Calculations on MgO2 [Pa-3] with r2SCAN meta-GGA (remark: The zero-point shift is larger than 1.5 eV, far beyond any that we have tested, so it's doubtful) yield a dimensionless Fröhlich hole–LO-phonon coupling strength of 5.6 and a Frohlich parameter (electron) of 4.8. Calculations on Zn2TeSe [P-4m2] with r2SCAN meta-GGA yield a dimensionless Fröhlich hole–LO-phonon coupling strength of 0.58 and a Frohlich parameter (electron) of 0.31. With r2SCAN meta-GGA, we obtain for Cd2SiAs4 [Pnma] a dimensionless Fröhlich hole–LO-phonon coupling strength of 0.38 and a Frohlich parameter (electron) of 0.32. Calculations on cubic antiperovskite Ca3BiN with r2SCAN meta-GGA yield a dimensionless Fröhlich hole–LO-phonon coupling strength of 0.58 and a Frohlich parameter (electron) of 0.61. Calculations on CaGeO3 wollastonite with r2SCAN meta-GGA yield a dimensionless Fröhlich hole–LO-phonon coupling strength of 9.4 and a Frohlich parameter (electron) of 2.1. Calculations on CuGaSiSe4 [I-4] with r2SCAN meta-GGA yield a dimensionless Fröhlich hole–LO-phonon coupling strength of 0.58 and a Frohlich parameter (electron) of 0.33. Calculations on Zn3BeSe4 [P-43m] with r2SCAN meta-GGA yield a dimensionless Fröhlich hole–LO-phonon coupling strength of 0.91 and a Frohlich parameter (electron) of 0.41. Calculations on Fr2PdCl6 [Fm-3m] with r2SCAN meta-GGA yield a dimensionless Fröhlich hole–LO-phonon coupling strength of 6.2 and a Frohlich parameter (electron) of 3.3. With r2SCAN meta-GGA, we obtain for GeSi3 [P-4m2] a dimensionless Fröhlich hole–LO-phonon coupling strength of 0.00037 and a Frohlich parameter (electron) of 0.00039. Calculations on melilite-type Sr2MgGe2O7 with r2SCAN meta-GGA yield a Frohlich parameter (electron) of 2.6. With r2SCAN meta-GGA, we obtain for double perovskite La2ZnPtO6 a dimensionless Fröhlich hole–LO-phonon coupling strength of 3.0 and a Frohlich parameter (electron) of 2.3. Calculations on In7GaP8 [F-43m] with r2SCAN meta-GGA yield a dimensionless Fröhlich hole–LO-phonon coupling strength of 0.30 and a Frohlich parameter (electron) of 0.13. With r2SCAN meta-GGA, we obtain for BaAg2SnS4 [I222] a dimensionless Fröhlich hole–LO-phonon coupling strength of 1.5 and a Frohlich parameter (electron) of 1.3. With r2SCAN meta-GGA, we obtain for 2H-MoS2 [P6_3/mmc] a dimensionless Fröhlich hole–LO-phonon coupling strength of 0.0094 and a Frohlich parameter (electron) of 0.0088. With r2SCAN meta-GGA, we obtain for tetragonal LaVO4 [I4_1/amd] a dimensionless Fröhlich hole–LO-phonon coupling strength of 4.3 and a Frohlich parameter (electron) of 3.1. With r2SCAN meta-GGA, we obtain for BaYCuTe3 [Cmcm] a dimensionless Fröhlich hole–LO-phonon coupling strength of 1.1 and a Frohlich parameter (electron) of 1.2. With r2SCAN meta-GGA, we obtain for wurtzite BeO [P6_3mc] a dimensionless Fröhlich hole–LO-phonon coupling strength of 3.1 and a Frohlich parameter (electron) of 1.6. With r2SCAN meta-GGA, we obtain for hexagonal ZnS a dimensionless Fröhlich hole–LO-phonon coupling strength of 1.1 and a Frohlich parameter (electron) of 0.53. Calculations on ZnGeAsP [I212121] with r2SCAN meta-GGA yield a dimensionless Fröhlich hole–LO-phonon coupling strength of 0.12 and a Frohlich parameter (electron) of 0.095. With r2SCAN meta-GGA, we obtain for HgCd3S4 [P-43m] a dimensionless Fröhlich hole–LO-phonon coupling strength of 1.5 and a Frohlich parameter (electron) of 0.60. With r2SCAN meta-GGA, we obtain for Ag2GaBS4 [I-4] a dimensionless Fröhlich hole–LO-phonon coupling strength of 0.85 and a Frohlich parameter (electron) of 0.41. With r2SCAN meta-GGA, we obtain for CaIn2P2 [P63/mmc] a dimensionless Fröhlich hole–LO-phonon coupling strength of 0.40 and a Frohlich parameter (electron) of 0.39. Calculations on Pb3ZrTi2O9 [Cm] with r2SCAN meta-GGA yield a dimensionless Fröhlich hole–LO-phonon coupling strength of 2.0 and a Frohlich parameter (electron) of 2.9. With r2SCAN meta-GGA, we obtain for MgSb2O4 [P4_2/mbc] a dimensionless Fröhlich hole–LO-phonon coupling strength of 3.1 and a Frohlich parameter (electron) of 2.5. Calculations on Al4Sb3As [P-43m] with r2SCAN meta-GGA yield a dimensionless Fröhlich hole–LO-phonon coupling strength of 0.16 and a Frohlich parameter (electron) of 0.10. Calculations on GeSi7 [P-43m] with r2SCAN meta-GGA yield a dimensionless Fröhlich hole–LO-phonon coupling strength of 0.00017 and a Frohlich parameter (electron) of 0.00015. With r2SCAN meta-GGA, we obtain for Ag2CdZn3Ga2S8 [P1] a dimensionless Fröhlich hole–LO-phonon coupling strength of 1.2 and a Frohlich parameter (electron) of 0.50. Calculations on AgInS2 [R-3m] with r2SCAN meta-GGA yield a dimensionless Fröhlich hole–LO-phonon coupling strength of 1.3 and a Frohlich parameter (electron) of 1.0. Calculations on Zn4TeSe3 [P-43m] with r2SCAN meta-GGA yield a dimensionless Fröhlich hole–LO-phonon coupling strength of 0.74 and a Frohlich parameter (electron) of 0.35. Calculations on pyrite-type ZnO2 with r2SCAN meta-GGA yield a dimensionless Fröhlich hole–LO-phonon coupling strength of 3.0 and a Frohlich parameter (electron) of 3.6. With r2SCAN meta-GGA, we obtain for BaYCuS3 [Cmcm] a dimensionless Fröhlich hole–LO-phonon coupling strength of 2.0 and a Frohlich parameter (electron) of 1.6. With r2SCAN meta-GGA, we obtain for SrTaF7 [P21/m] a dimensionless Fröhlich hole–LO-phonon coupling strength of 12 and a Frohlich parameter (electron) of 18.